Computed values

r2SCAN+rVV10 gives a wurtzite Al0.67Sc0.33N(0001) film sandwiched between two Mo(110) electrodes under short-circuit boundary conditions (8 cation planes thick, ordered alloy with zigzag chains of the rarer cation, bcc Mo strained to fit the film, single domain, with Ti in place of the metal of the electrode's first plane at its top interface, polarized away from the top interface, at the interface that the polarization points toward) (remark: not checked against measurements) an areal density of contacts from the film's Sc to the electrode's Mo of 18.1 per nm², a shortest length of contacts from the film's Sc to the electrode's Mo of 2.78 Å and a mean length of contacts from the film's Sc to the electrode's Mo of 3.48 Å.